MACE-MPA-0 (machine-learned potential) predicts that Ni2Cu3 [C2/m] has a shear modulus (Hill average) of 61.69 GPa, a Young's modulus (Hill average) of 163.0 GPa, a Poisson's ratio (Hill average) of 0.321, a longitudinal speed of sound in a polycrystal of 5.132 km/s, a transverse speed of sound in a polycrystal of 2.634 km/s and an elastic Debye temperature of 389.1 K.
PET-OMat-S+D3(BJ) (machine-learned potential) predicts that monoclinic ordered MoS1.5Te0.5 [Cm, #8] has a shear modulus (Hill average) of 34.95 GPa, a Young's modulus (Hill average) of 87.16 GPa and a Poisson's ratio (Hill average) of 0.247.
MACE-MPA-0 (machine-learned potential) gives monoclinic Mg2TiSiO6 [Cm, #8] a shear modulus (Hill average) of 56.03 GPa, a Young's modulus (Hill average) of 149.7 GPa, a highest zone-centre vibration of the computed cell of 870.6 cm⁻¹ and an energy of mixing from MgSiO3 and MgTiO3 in the C2/m structure of 23.36 meV/atom.
optB88-vdW gives BiSbBr6 [R3] a shear modulus (Hill average) of 6.23 GPa, a Young's modulus (Hill average) of 16.06 GPa, an elastic constant C11 of 23.20 GPa, an elastic constant C12 of 10.23 GPa and an elastic constant C13 of 7.13 GPa.
PET-MAD-S 1.6 (machine-learned potential) gives rhombohedral ordered AlP0.2As0.8 [R3m, #160] a shear modulus (Hill average) of 40.84 GPa, a Young's modulus (Hill average) of 102.6 GPa, an elastic constant C11 of 132.7 GPa, an elastic constant C12 of 42.65 GPa, an elastic constant C13 of 34.19 GPa and an elastic constant C33 of 142.2 GPa.
MACE-MPA-0 (machine-learned potential) predicts that trigonal SrInCdSb2 [P3m1, #156] has a shear modulus (Hill average) of 10.87 GPa, a Young's modulus (Hill average) of 29.27 GPa, an elastic constant C11 of 45.29 GPa, an elastic constant C12 of 32.35 GPa, an elastic constant C13 of 22.15 GPa and an elastic constant C33 of 43.41 GPa.
MACE-MPA-0 (machine-learned potential) gives Cs3KAg4O4 [Imm2] a shear modulus (Hill average) of 9.15 GPa, a Young's modulus (Hill average) of 24.33 GPa, a highest zone-centre vibration of the computed cell of 475.1 cm⁻¹ and an energy of mixing from CsAgO and KAgO in the I4/mmm structure of 11.69 meV/atom.
EAM (force field) predicts that tetragonal Mo3WPt6Au6 [I4mm, #107] has a shear modulus (Hill average) of 30.28 GPa, a Young's modulus (Hill average) of 85.83 GPa, a highest zone-centre vibration of the computed cell of 157.5 cm⁻¹ and an energy of mixing from Mo2Pt3Au3 and W2Pt3Au3 in the P4mm structure of -10.54 meV/atom.
PET-MAD-S 1.6 (machine-learned potential) gives monoclinic LiAsSe2 [C2/m, #12] a shear modulus (Hill average) of 14.80 GPa, a Young's modulus (Hill average) of 36.18 GPa, a Poisson's ratio (Hill average) of 0.222, a longitudinal speed of sound in a polycrystal of 3.055 km/s, a transverse speed of sound in a polycrystal of 1.825 km/s and an elastic Debye temperature of 213.3 K.
DFT (LDA) predicts that ZrSnO4 [P21/c] has a shear modulus (Hill average) of 100.5 GPa, a Young's modulus (Hill average) of 264.2 GPa, a Poisson's ratio (Hill average) of 0.314, a longitudinal speed of sound in a polycrystal of 7.361 km/s, a transverse speed of sound in a polycrystal of 3.831 km/s and an elastic Debye temperature of 572.7 K.
PET-OMAD-S (machine-learned potential) predicts that monoclinic HgPb2Sn [Cm, #8] (remark: doubtful) has a shear modulus (Hill average) of 6.46 GPa, a Young's modulus (Hill average) of 18.47 GPa, a highest zone-centre vibration of the computed cell of 97.60 cm⁻¹, a Poisson's ratio (Hill average) of 0.430, a longitudinal speed of sound in a polycrystal of 2.178 km/s and a transverse speed of sound in a polycrystal of 0.763 km/s.
DFT-PBEsol predicts that rhombohedral K4ZnPAs [R3m, #160] has a shear modulus (Hill average) of 8.53 GPa, a Young's modulus (Hill average) of 22.07 GPa, an elastic constant C11 of 32.19 GPa, an elastic constant C12 of 10.66 GPa and an elastic constant C13 of 7.86 GPa.